{"compound": "wurtzite aluminum nitride", "system": "substitutional Be impurity at the Al site, charge 0, spin 1/2, about C3v symmetry, nucleus: N with 1 Be at 1.72 Å and 3 Al at 1.89 to 1.91 Å, 3.23 Å from the atom with the most spin, mean of 3 alike", "method": "DD-PBE0 on HSE06 geometries", "¹⁴N isotropic hyperfine coupling constant [MHz]": 2.17, "nitrogen-14 anisotropic hyperfine parameter (A∥ − a)/2 [MHz]": 1.46, "e²Qq/h (¹⁴N) [MHz]": -0.39, "local spin population from Voronoi analysis [electrons]": 0.025}
{"compound": "h-boron nitride", "space_group": "P6₃/mmc", "system": "substitutional C impurity at the N site complexed with a substitutional Be impurity at the B site, at the measured lattice, charge +1, spin 1/2, about Cs symmetry, nucleus: N with 2 B at 1.46 Å and 1 Be at 1.67 Å, with the most spin, mean of 2 alike", "method": "DD-PBE0 on HSE06 geometries", "¹⁴N isotropic hyperfine coupling constant [MHz]": 28.4, "nitrogen-14 anisotropic hyperfine parameter (A∥ − a)/2 [MHz]": 23.8, "e²Qq/h (¹⁴N) [MHz]": 2.93, "local spin population from Voronoi analysis [electrons]": 0.458}
{"compound": "wurtzite gallium(III) nitride", "system": "substitutional Fe impurity at the Ga site complexed with a substitutional Ca impurity at the Ga site, charge 0, spin 2, about Cs symmetry, nucleus: N with 1 Fe at 1.82 Å, 2 Ga at 1.96 Å and 1 Ca at 2.28 Å, 1.82 Å from the atom with the most spin", "method": "r²SCAN on HSE06 geometries", "remark": "in a test radical the isotropic part was over 25% off the all-electron value", "¹⁴N isotropic hyperfine coupling constant [MHz]": 4.58, "nitrogen-14 anisotropic hyperfine parameter (A∥ − a)/2 [MHz]": -2.61}